Simulation summary

According to r2SCAN+SOC, holes in In5As3S3 in Pmm2 (remark: The undoped crystal's own electrons and holes change the coefficient by 10 μV/K or more up to 10¹⁸ per cm³ at 900 K, and the second set's often at heavier doping and lower temperature too. Those values hang on the gap, and on giving electrons and holes the same relaxation time. r2SCAN usually makes a gap too narrow. HSE06 gives these bands a gap of 0.98 eV) has a highest power factor over relaxation time (300 K) of 6.1 ×10¹⁰ W/(m K² s), a highest power factor over relaxation time (600 K) of 10 ×10¹⁰ W/(m K² s) and a highest power factor over relaxation time (900 K) of 15 ×10¹⁰ W/(m K² s).
At the DFT-r2SCAN level, YCuOTe in P4/nmm shows an isochoric specific heat at 298 K of 0.305 J/(g K).
At the HSE06+SOC level, electrons in ZnGaAlTe2Se2 in P1 shows a Seebeck coefficient at 900 K (doping 1e+18 per cm³) of -622 μV/K, a Seebeck coefficient at 900 K (doping 1e+19 per cm³) of -426 μV/K, a Seebeck coefficient at 900 K (doping 1e+20 per cm³) of -244 μV/K and a Seebeck coefficient at 900 K (doping 1e+21 per cm³) of -107 μV/K.
At the r2SCAN+SOC level, hole transport in CdO in #160 (remark: The undoped crystal's own electrons and holes change the coefficient by 10 μV/K or more up to 10¹⁹ per cm³ at 300 K, up to 10²⁰ at 600 K and up to 10²⁰ at 900 K, and the second set's often at heavier doping and lower temperature too. Those values, of which some even have their sign reversed, hang on the gap, and on giving electrons and holes the same relaxation time. r2SCAN usually makes a gap too narrow. HSE06 gives these bands a gap of 1.05 eV) shows a Seebeck coefficient at 900 K (doping 1e+18 per cm³) of -96 μV/K, a Seebeck coefficient at 900 K (doping 1e+19 per cm³) of -81 μV/K, a Seebeck coefficient at 900 K (doping 1e+20 per cm³) of 156 μV/K and a Seebeck coefficient at 900 K (doping 1e+21 per cm³) of 209 μV/K.
At the DFT-r2SCAN level, KNa3WO5 in #12 shows a vibrational free energy (50 K) of 58 meV/atom, a vibrational free energy (100 K) of 56 meV/atom, a vibrational free energy (200 K) of 44 meV/atom, a vibrational free energy (298 K) of 24 meV/atom, a vibrational free energy (600 K) of -76 meV/atom and a vibrational free energy (1000 K) of -263 meV/atom.
According to DFT-r2SCAN, Na2BeGeO4 in #14 has a highest polar longitudinal frequency of 988 cm-1.
At the DFT-r2SCAN level, zinc-blende ZnSe in #216 shows a mean longitudinal polar phonon of 31 meV.
At the r2SCAN+SOC level, electrons as charge carriers in CaGeF6 in #148 shows a Seebeck coefficient at 600 K (doping 1e+18 per cm³) of -534 μV/K, a Seebeck coefficient at 600 K (doping 1e+19 per cm³) of -338 μV/K, a Seebeck coefficient at 600 K (doping 1e+20 per cm³) of -156 μV/K and a Seebeck coefficient at 600 K (doping 1e+21 per cm³) of -42 μV/K.
At the r2SCAN+U and HSE06 level, Pb3Mn5V2O16 in P-3m1 (remark: has imaginary modes) shows an electronic permittivity of 6.03, a refractive index of 2.46, a birefringence of 0.146, a reflectance below the gap of 0.178, an electronic polarisability of 48.5 Å³ per formula unit and a highest polar longitudinal frequency of 948 cm-1.
According to DFT-r2SCAN, the XPS Al 2p signal of Ti3AlC2 MAX phase (reference: aluminium, in space group 225) has a binding energy from the Fermi level of 71.81 eV, a binding energy shift of -0.89 eV, an initial state part of the shift of -1.00 eV and a screening part of the shift of 0.11 eV.
At the r2SCAN+U level, V3MoO6 in #146 (remark: without LO-TO splitting) shows a highest zone-center phonon frequency of 655 cm⁻¹.
According to r2SCAN+U, CoInGaO4 in #74 (at 300 K) has a frequency below which heat is carried (50%) of 64 cm-1 and a frequency below which heat is carried (90%) of 149 cm-1.